When Zn2SnGe2O8 (C2/m, No. 12) is calculated with HSE06 (remark: doubtful: it includes the strain energy of another functional's geometry), the Zn2Ge3O8–Zn2Sn3O8 mixing energy (C2/m endmembers as reference) is 29.49 meV/atom.

We ran HSE06 on Zn2Sn2GeO8 (C2) (remark: doubtful: it includes the strain energy of another functional's geometry) and found that its Zn2Ge3O8–Zn2Sn3O8 mixing energy (C2/m endmembers as reference) is 17.37 meV/atom.